Computed values

We ran r2SCAN on CoPt5Zn4 in P4/mmm, No. 123 (+1% biaxial strain in the (001) plane, other dimensions held) and found that its density of states within about 0.2 eV of the Fermi level is 0.329 states/eV per atom, its spin polarisation near the Fermi level is -31.01 %, its largest spin moment on one atom is 2.260 μB, its energy relative to the unstrained cell is 3.854 meV/atom and its mean in-plane stress, positive in tension is 4.292 GPa.